{"compound": "bare Cr2O3(01-12)", "system": "reaction Cr* + Al(CH3)3(g) → [1 Al in Cr's place]* + Cr(CH3)3(g) at a top Cr atom (originally bonded to 5 O), 1.32 nm² cell", "method": "r²SCAN+rVV10", "remark": "not checked against measurements", "reaction energy of the conversion [eV]": 0.41}
{"compound": "atomic Cl adsorbed on diamond(111), with one H on each top C atom", "system": "adsorbate surface density 1.14 × 10¹⁸ m⁻²", "method": "r²SCAN+rVV10", "remark": "the gap nearly closes, so it's sensitive to the cell and method", "shortest nonbonded distance from adsorbate Cl to surface H [Å]": 2.47}
{"compound": "SiH2I* → SiHI* + H* on the Si-terminated tetragonal MoSi2(112) surface", "method": "optB88-vdW//rev-vdW-DF2", "remark": "not checked against measurements", "reaction energy (each species adsorbed separately) [eV]": -0.30}
{"compound": "gaseous AsO2H", "system": "name: hydridodioxoarsenic", "method": "binary-encounter-Bethe (BEB) theory on Hartree-Fock orbitals with an ωB97M-V threshold", "remark": "not checked against measurements", "peak total electron-impact ionization cross section [Å²]": 5.94, "electron energy at the peak of the ionization cross section [eV]": 89}
{"compound": "solid Al2(C6H9F3NO)2(Me)4 (C6H9F3NO has SMILES CC(C)(C)N=C([O-])C(F)(F)F)", "system": "molecular crystal, space group P21/c, 2 formula units per primitive cell, an ordered model of a disordered crystal", "method": "rev-vdW-DF2", "density [g/cm³]": 1.367, "lattice constant along the unique axis [Å]": 15.325}
{"compound": "NH2 on Ru(0001) in the presence of preadsorbed EtCp (1.3 ligands/nm²)", "system": "supercell area of 1.59 nm²", "method": "r²SCAN+rVV10//rev-vdW-DF2", "remark": "the same calculation in rev-vdW-DF2 missed its lab check on clean surfaces", "formation energy (against NH3(g) and H2(g)) [eV]": -0.65}
{"compound": "bare TiN(100) surface", "system": "reaction [C4H9S]* + Mo(MeCp)(CO)2(NO) → [C4H9S]Mo(MeCp)(CO)(NO)* + CO (Mo(MeCp)(CO)2(NO) = dicarbonyl(methylcyclopentadienyl)(nitrosyl)molybdenum) at a full inhibitor layer of butanethiol (bound by BuSH → C4H9S* + ½ H2; 5.6 per nm²), surface cell area 1.78 nm²", "method": "rev-vdW-DF2//r²SCAN+rVV10", "remark": "not checked against measurements; from a constrained structure, not a true saddle; the reference layer relaxed to a lower form", "transition-state energy (relative to the separated reactants) [eV]": 4.30}
{"compound": "aqueous complexation equilibrium Cu(C3H4N2)(H2O)3⁺ + C3H4N2 = Cu(C3H4N2)2⁺ + 3 H2O", "system": "ligand, in any protonation state: pyrazole", "method": "ωB97M-V/SMD//B3LYP-D4 with 12 explicit outer waters", "remark": "this method missed its lab check; the method's mean absolute error on like measurements is 1.8 log units", "log10 of the binding constant at 25 °C": 1.0, "standard Gibbs energy of reaction at 25 °C [kJ/mol]": -5.9}
{"compound": "wz-ZnO with a cation-site Be concentration of 16.7%", "system": "cell and ions relaxed to zero stress, single Zn40Be8O48 SQS cell", "method": "hybrid DFT (HSE06)", "remark": "the same calculation in r2SCAN+rVV10 missed its lab check", "optical permittivity perpendicular to c": 3.60, "optical permittivity along c": 3.67}
{"compound": "amorphous HfO2 and amorphous SiO2 between TiN(001) electrodes with 1.7 more O per nm²", "system": "Ti atom (bonded to 6 N at 2.09 to 2.13 Å; 4.2 Å into the electrode from the electrode's outer plane against the amorphous SiO2) in a stack", "method": "r²SCAN ΔSCF", "remark": "atoms' shifts narrowly missed their lab check; one small model of the interface", "core-level Ti 2p3/2 binding energy (from the Fermi level, calibrated to one measured line) [eV]": 455.13, "core-level Ti 2p binding-energy shift (relative to the mean line inside the electrode) [eV]": 0.00}
{"compound": "tetragonal BaTiO3", "space_group": "P4mm", "system": "tetragonal perovskite structure, in tension along [110], other stresses relaxed", "method": "DFT (r2SCAN)", "remark": "in r2SCAN the structure is unstable, or nearly so, even before it's strained", "volume change (at 1% tensile strain) [%]": 0.3, "volume change (at 2.5% tensile strain) [%]": 0.8, "volume change (at 5% tensile strain) [%]": 1.8, "volume change (at 7.5% tensile strain) [%]": 3.1, "volume change (at 10% tensile strain) [%]": 4.5, "volume change (at 12.5% tensile strain) [%]": 6.0}
{"compound": "w-GaN with 6.25% O on the anion sublattice and 2.08% compensating vacancies on the cation sublattice", "system": "variable-cell relaxation to zero stress, Ga47N45O3 supercell", "method": "r²SCAN+rVV10", "mean Bader charge of Ga [e]": 1.68, "mean Bader charge of N [e]": -1.67, "mean Bader charge of O [e]": -1.33}
{"compound": "hexagonal ZnO", "space_group": "P63mc", "system": "(0001) intrinsic stacking fault of type I1 with an Cu interstitial, charge state +1", "method": "HSE06 on r²SCAN geometries", "remark": "not checked against measurements", "segregation energy (on the lowest site in the fault, negative if bound, from the side of the polar fault on which the guest's energy is lower) [eV]": -0.229}
{"compound": "H2* on Si-terminated CoSi2(111)", "method": "optB88-vdW//rev-vdW-DF2", "remark": "the same calculation in rev-vdW-DF2 missed its lab check on binding energies", "harmonic free energy of adsorption at 10 Pa (200 °C) [eV]": 0.60, "harmonic free energy of adsorption at 10 Pa (300 °C) [eV]": 0.72, "harmonic free energy of adsorption at 10 Pa (400 °C) [eV]": 0.85}
{"compound": "non-crystalline In-Zn oxide of metal composition In:Zn = 1:3", "system": "O atom (bonded to 2 In and 2 Zn; 2.59 Å from the defect) at interstitial H (charge -1; as H on metal; nearest metals Zn at 1.7 Å, Zn at 1.7 Å, Zn at 2.5 Å, Zn at 2.7 Å and Zn at 2.8 Å)", "method": "DFT (r2SCAN)", "remark": "not checked against measurements; a learned potential made the glass; usually not the lowest form at this charge; without the cell's charged background, about 0.2 eV higher per unit of positive charge; with the core hole its sign may differ", "initial-state O 1s binding-energy shift (relative to its element's mean in the defect-free film) [eV]": -0.08, "initial-state O 1s binding-energy shift (relative to the same atom without the defect) [eV]": -0.14}
{"compound": "the gas-phase silylation HfCl4 + Si2H6 → Hf(SiH3)Cl3 + SiH3Cl", "method": "CCSD(T)//ωB97X-D3(BJ)", "remark": "not checked against measurements", "reaction enthalpy at 298 K [kJ/mol]": 113.3}